First-principles data

HISS run on monoclinic hafnia (#14), Ta in an interstitial position, net spin 1 μB at charge +2 and 0 μB at charge +1 (remark: the host also self-traps holes; such values missed their lab check) finished: vertical emission energy for radiative hole capture at charge state +1 = 4.07 eV, vertical photoionization energy for hole emission from charge state +2 = 5.66 eV